Calculated properties

Q: What does optB88-vdW+U give for orthorhombic TiZrSrBaO6 (Pmmm, #47) (remark: doubtful: it includes the strain energy of another functional's geometry)?
A: The Ba2ZrTiO6–Sr2ZrTiO6 mixing energy (P4/mmm endmembers as reference) is 3.138 meV/atom.